DFT results

Within HSE06 on r2SCAN geometries, an In atom (bonded to 6 O; 3.38 Å from the defect) at an O vacancy holding two H (charge 0; as two H on metals; the missing O was bonded to 1 In, 1 Ga and 2 Zn; nearest metals Ga at 1.9 Å, Zn at 2.1 Å, Zn at 3.1 Å, In at 3.3 Å and In at 3.4 Å) in amorphous InGaZnO4 quenched at 270 K/ps (remark: such values missed their lab check, which had only other elements; a learned potential made the glass; includes a lasting rearrangement of the glass) is found to have a quadrupole coupling C_Q of ¹¹⁵In of 153 MHz.